Calculated properties

Nb diffusion along the Σ5 (210)[001] symmetric tilt grain boundary in fcc Ir / r²SCAN (remark: this method missed its lab check) / energy of substitutional Nb relative to the lowest-energy Nb configuration there 0.00 eV / energy of the Nb_Ir–V_Ir pair relative to the most stable Nb state there 1.06 eV / energy penalty for Nb as an interstitial or interstitialcy relative to its most stable state there 1.67 eV
(2×2)-O/Ru(0001) (0.25 ML, hcp hollow), surface Ru atom (bonded to 9 Ru, and to Br of the adsorbate; 1.2 Å below the adsorbate-free surface's top heavy atom; one of 2 alike) beside reacted TiBr4 (split into Br3Ti (on O and Ru) and Br (on Ru)), coverage 0.99 per nm² / PBEsol ΔSCF on r²SCAN+rVV10 geometries (remark: its lab check passed, but had no case like this; other products may be lower) / binding energy of the Ru 3d5/2 photoemission line (zero at the Fermi level, calibrated using one measured line) 279.62 eV / Ru 3d5/2 chemical shift referenced to the substrate's own Ru 3d5/2 line -0.37 eV
a-InGaZnO (In:Ga:Zn = 3:2:1), O atom (bonded to 2 In and 2 Ga; 3.11 Å from the defect) at an O vacancy holding one H (charge -1; as H on metal; the missing O was bonded to 1 In, 1 Ga and 1 Zn; nearest metals Zn at 1.9 Å, Ga at 1.9 Å, In at 2.2 Å, Ga at 3.2 Å and In at 3.7 Å) / LAK on r²SCAN geometries (remark: such values missed their lab check; a learned potential made the glass; metals trap two of the electrons, and in HSE06 such forms are almost never as stable as charge +1) / ¹⁷O C_Q 1.98 MHz
monoclinic HfO2 [P21/c], Sc on Hf's site, charge +1, spin 1, about C1 symmetry, nucleus: O with 3 Hf at 2.04 to 2.14 Å, 2.71 Å from the atom with the most spin / HSE06 (remark: a lower, rearranged state exists) / ¹⁷O isotropic hyperfine coupling constant -3.02 MHz / A_dip(¹⁷O) (A∥ = A_iso + 2A_dip) -3.31 MHz / eQV_zz/h at the ¹⁷O nucleus 0.65 MHz / asymmetry parameter η 0.80 / net unpaired spin inside the atomic Voronoi polyhedron 0.037 electrons / atomic s spin population ρs (PAW sphere) 0.001 electrons
missing nitrogen atom with 2 added hydrogen atoms near the GaN(0001)/Al2SiO5 interface, 1.5 Å into the GaN from interface 1, the Ga face, (0001), of GaN against Al2SiO5 / HSE06 (remark: one site in one model; the defect moves or rebonds away from this site; includes a wider rearrangement of the stack; not checked against measurements) / total binding energy with respect to 2 isolated H atoms (positive = stable), with the charge state held at +3 3.34 eV / total binding energy with respect to 2 isolated H atoms (positive = stable), with the charge state held at +2 3.45 eV / binding energy w.r.t. 2 gas-phase H atoms (positive when bound), mid-gap Fermi level of GaN 3.34 eV
amorphous Ga-Zn oxide (Ga:Zn = 1:2), O atom (bonded to 1 Ga and 3 Zn; 2.83 Å from the defect) at an O vacancy holding two H (charge +2; as one H on metal and a hydroxyl; the missing O was bonded to 1 Ga and 3 Zn; nearest metals Ga at 1.7 Å, Zn at 2.1 Å, Zn at 2.3 Å, Zn at 2.9 Å and Ga at 3.4 Å) / HSE06 on r²SCAN geometries (remark: such values missed their lab check; a learned potential made the glass) / ¹⁷O C_Q 2.71 MHz
Si–N bond cleavage in Si(OH)2F-NHSiH3 (a silicon nitride cluster model) by OH⁻ with N(CH3)4⁺ in aqueous solution, 3 further explicit waters, etchant at 1 mol/L, its parts already together, associative path / PBE0-D3(BJ)/SMD//B3LYP-D4 (remark: this method missed its lab check; ωB97M-V's Si-N barriers are far below those from measured etch rates) / largest free energy barrier at 25 °C measured from the reactants or any preceding minimum 65.0 kJ mol⁻¹ / base-10 logarithm of the per-bond Eyring rate in s⁻¹ at 25 °C and a pre-associated etchant concentration of 1 mol L⁻¹ 1.4
O interstitial in amorphous In-Ga-Zn-O (In:Ga:Zn = 10:1:1), mean over sites / DD-PBE0 + transition-state theory with r²SCAN prefactors (remark: a learned potential made the glass; not checked against measurements; it may sooner change its charge at most sites; a lower hop is often missed) / log10 Γ for the lowest-barrier hop of the extra oxide ion, Γ in s⁻¹, q = -2, 100 °C 0.5 / log10 Γ for the lowest-barrier hop of the extra oxide ion, Γ in s⁻¹, q = -2, 250 °C 4.0 / log10 Γ for the lowest-barrier hop of the extra oxide ion, Γ in s⁻¹, q = -2, 400 °C 6.0
orthorhombic ZrSi2 [Cmcm, orthorhombic], Fe hopping between interstitial positions, axes c < a < b / r²SCAN / Bader charge on Fe in the most stable configuration -1.09 e / μ(Fe) in the lowest-energy state 0 μ_B / defect-induced volume change upon relaxation, lowest-energy state 8.5 Å3 / shortest Fe-Si distance in the lowest-energy state 2.20 angstrom
Rh [Fm-3m], (320) surface, unreconstructed, vicinal to (110) / LDA on rescaled PBEsol geometries (remark: not checked against measurements) / E_surf 3.2 J m⁻²
amorphous In-Ga oxide (In:Ga = 1:2), O atom (neighbours Ga at 1.82 Å (which has 4 O), Ga at 2.07 Å (6 O), In at 2.12 Å (6 O)), defect-free, quenched sample 2, 1 eV broadening, energy scale calibrated to ZnO's measured peak / LAK with a full core hole on r²SCAN geometries (remark: such values missed their lab check; a learned potential made the glass) / X-ray absorption onset E_onset at the O K edge (0.25 Mb criterion) 531.89 eV / centre of gravity of the oxygen K-edge X-ray absorption spectrum over 528–548 eV 538.47 eV / photon energy of the 1st of 3 absorption maxima at the oxygen K edge 533.4 eV / absorption peak position E_peak at the O K edge (peak 2 of 3) 535.6 eV / O K-edge XAS peak energy E_peak (3rd of 3) 540.1 eV
cubic NiAl [Pm-3m, cubic], vacancy-mediated migration of Y, starting from Y on Ni's site and a vacancy of Ni, whose lowest pair has Y moved to Al's site / r²SCAN / magnetic moment of Y at the transition state 0 μ_B / transition-state relaxation volume 23.5 Å3 / shortest Y-Ni interatomic distance at the saddle point 2.39 angstrom / shortest Y-Al interatomic distance at the saddle point 2.81 angstrom
the reaction MoF6* → MoF5* + F* on Si-terminated Mo3Si(110) precovered with 5.2 I per nm², 1.35 nm² cell / harmonic transition-state theory on rev-vdW-DF2 (remark: this method missed its lab check on clean surfaces' barriers; may be too fast, as any rise to the separated fragments isn't counted) / base-10 logarithm of the forward reaction rate constant in s⁻¹ at 200 °C 8.0 / base-10 logarithm of the forward reaction rate constant in s⁻¹ at 300 °C 8.8 / base-10 logarithm of the forward reaction rate constant in s⁻¹ at 400 °C 9.3
a-InGaZnO (In:Ga:Zn = 4:1:1), In atom (bonded to 5 O; 2.27 Å from the defect) at an O vacancy (charge +2; the missing O was bonded to 2 In and 1 Zn; nearest metals Zn at 1.9 Å, In at 1.9 Å, In at 2.3 Å, In at 3.1 Å and In at 3.2 Å) / HSE06 on r²SCAN geometries (remark: such values missed their lab check, which had only other elements; a learned potential made the glass) / nuclear quadrupole interaction constant C_Q(¹¹⁵In) 304 MHz
a-InGaZnO (In:Ga:Zn = 2:1:3), O atom (of a hydroxyl; neighbours In at 2.12 Å (which has 4 O), In at 2.32 Å (5 O), In at 2.60 Å (6 O); H at 0.973 Å; 0.97 Å from the defect) at interstitial H (charge +1; as a hydroxyl; nearest metals In at 2.5 Å, In at 2.7 Å, In at 2.8 Å, Zn at 2.9 Å and Zn at 3.1 Å), 1 eV broadening, energy scale calibrated to ZnO's measured peak / LAK with a full core hole on r²SCAN geometries (remark: not checked against measurements; a learned potential made the glass) / peak absorption cross section at the oxygen K edge (1st peak out of 2) 1.18 Mb / X-ray absorption cross-section σ at the 2nd of 2 O K-edge peaks 1.00 Mb
isolated Pd adatom at the B-type step (triangular microfacet) on Au(111) / r²SCAN+rVV10 (remark: this method missed its lab check on metal adatoms) / adsorption energy at the step foot, relative to the free atom (negative = bound) -3.978 eV
Al-doped m-Hf0.75Zr0.25O2 (P21/c), 6.25 cat% Al, with 1.56% compensating O vacancies, stress-free, one quasi-random Hf23Zr7Al2O63 cell / HSE06 on r²SCAN+rVV10 geometries (remark: not checked against measurements) / ΔE vs. Pca2_1 -65.9 meV per formula unit
a single Ni adatom at an A step (with a square microfacet) of Cu(111) / transition-state theory on r²SCAN+rVV10 (remark: this method missed its lab check on barriers) / interlayer mass-transport rate per path, hopping mechanism, downward, at 25 °C 38 s⁻¹ / interlayer mass-transport rate per path, hopping mechanism, downward, at 100 °C 5700 s⁻¹ / interlayer mass-transport rate per path, hopping mechanism, downward, at 250 °C 1.7e+06 s⁻¹ / interlayer mass-transport rate per path, hopping mechanism, downward, at 400 °C 4e+07 s⁻¹
atomic Br adsorbed on Si(111), with one H on each top Si atom, coverage 0.87 per nm² / RPBE-D3//r²SCAN+rVV10 (remark: not checked against measurements) / ΔE_ads (negative means binding) -0.97 eV / adsorption energy relative to ½ Br2 0.14 eV
amorphous Ga-Zn oxide (Ga:Zn = 2:1), Zn atom (bonded to 4 O; 2.14 Å from the defect) at an O vacancy (charge 0; the missing O was bonded to 2 Ga and 1 Zn; nearest metals Ga at 1.4 Å, Ga at 1.7 Å, Zn at 2.1 Å, Ga at 3.5 Å and Ga at 3.8 Å) / r²SCAN (remark: such values missed their lab check; a learned potential made the glass) / C_Q (e²qQ/h) of ⁶⁷Zn 33.7 MHz / electric field gradient asymmetry parameter 0.48
Ge(100)-(2×1):H (one H on each dimer atom) after adsorbing 2.3 HCl per nm², reaction HCl(g) → HCl(surface, split or whole), 1.28 nm² cell / r²SCAN+rVV10 (remark: this method missed its lab check on metals; a rebuilt layer, which a real surface needn't reach) / mean reaction energy between zero coverage and this coverage -0.62 eV / mean reaction energy between 1.6 nm⁻² and this coverage -0.47 eV
extra tantalum atom in fluorosilicate glass (SiOF) with F content of 7%, charge +1, mean over cells / HSE06 on r²SCAN geometries (remark: not checked against measurements; the glass is a bond-switching model; a saddle is unconfirmed; a lower path may be missing; an electronic state is unsure) / overall barrier to travel 10 Å from the most stable position 3.69 eV
fragmentation Ta(CH3O)4N(a) → Ta(CH3O)3N(a) + CH3O(a) on (10-11)-oriented ε-TaN with nitrogen termination / RPBE//rev-vdW-DF2 / intrinsic activation energy of the surface step, from the adsorbed reactant 0.43 eV
tetragonal IrO2 [P4_2/mnm, tetragonal], rutile-type structure, in shear on (010) along [001], other stresses relaxed / r²SCAN (remark: run without spin, though a magnetic state lies lower at the highest stress) / shortest interatomic distance d(Ir–O) at the highest stress for pairs that were neighbours before straining 1.91 angstrom / max. Ir-O interatomic distance at max. stress (zero-strain neighbor list) 2.19 angstrom
AlCl2 adsorbed on Al/Ir-terminated IrAl(110) precovered with 11.7 F per nm², 1.02 nm² cell / rev-vdW-DF2 (remark: the surface itself rearranges; an adsorbed state may be short-lived; the layer has a lower arrangement that the search missed; may include a further rebuilding of the surface) / q_ads (Bader) 1.13 e / Δφ on adsorption -0.35 eV / highest unscaled harmonic adsorbate frequency ω_max 576 cm^-1
ZB AlN containing 2.08% lithium and 4.17% silicon (cation basis), stress-free, one quasi-random Al45Si2LiN48 cell / LDA (remark: not checked against measurements) / energy referenced to the wurtzite polymorph 52.9 meV per formula unit
reaction CoCp(CO)2(g) + 1/6 (CH3)2NNH2(g) → Co(s) + CpH(g) + 1/3 HCN(g) + 2 CO(g) / r²SCAN+rVV10//rev-vdW-DF2 (remark: this method missed its lab check, putting depositions too far uphill) / electronic energy change of the reaction, ΔE 2.25 eV / Gibbs free energy change at 200 °C for gaseous reactants and products each at 1 bar 0.53 eV / Gibbs free energy change at 300 °C for gaseous reactants and products each at 1 bar 0.21 eV / Gibbs free energy change at 400 °C for gaseous reactants and products each at 1 bar -0.11 eV
α-Al2O3, Al-site Pd, charge -1, spin 1, about C3 symmetry, nucleus: O with 4 Al at 1.85 to 1.99 Å, 4.77 Å from the atom with the most spin, mean of 3 alike / HSE06 / ¹⁷O principal hyperfine coupling constant (smallest in magnitude) -0.78 MHz / oxygen-17 hyperfine interaction tensor eigenvalue with the middle absolute value -0.79 MHz / largest-magnitude principal value of the ¹⁷O hyperfine tensor -2.18 MHz / core-polarisation term of the isotropic ¹⁷O HFCC 0.29 MHz
baddeleyite (ZrO2), Zr-site Pd, net spin 2 μB at charge +2 and 1 μB at charge +1, in a metastable form at charge +1 / DD-r²SCAN (remark: the same atoms are lower as another defect; the host also self-traps holes; such values missed their lab check) / vertical excitation energy from the VBM to the defect level, initial charge state +2 1.82 eV
gas-phase dissociative ionization e⁻ + LaCl2(OtBu) → LaCl2 + OtBu⁺ (rearranged) + 2 e⁻ / PBE0-D3(BJ)//ωB97X-D3(BJ) (remark: not checked against measurements) / thermodynamic threshold energy at 0 K 10.81 eV
the reaction Al(CH3O)I2* → Al(CH3O)I* + I* on Al-terminated D023-ZrAl3(110) / harmonic transition-state theory on RPBE//rev-vdW-DF2 / base-10 logarithm of the forward reaction rate constant in s⁻¹ at 200 °C 11.9 / base-10 logarithm of the forward reaction rate constant in s⁻¹ at 300 °C 12.0 / base-10 logarithm of the forward reaction rate constant in s⁻¹ at 400 °C 12.0 / log10(k_rev/s⁻¹) at 300 °C, per site at unit coverages 10.6 / base-10 logarithm of the reactive sticking coefficient at 300 °C 0.0
IrO2/o-Hf0.5Zr0.5O2/IrO2 stack in short circuit ((001)-oriented Pca2_1 film, O-terminated (100) electrodes), 8 cation planes thick, ordered alloy, rutile IrO2 strained to fit the film, abrupt single-domain model, polarization counted from cubic fluorite, with 1/2 N added for each outermost cation at its top interface, polarized away from the top interface / spin-polarized r²SCAN+rVV10 on geometries relaxed without spin (remark: the same calculation in HSE06 missed its lab check; an electrode reconstructed) / electron barrier Φe at the interface with negative bound polarization charge 2.96 eV / electron barrier height for polarization directed toward the interface 1.59 eV / φBp at the interface where P points from the electrode into the film 1.60 eV / Schottky barrier for holes ΦBp (P toward the contact) 2.98 eV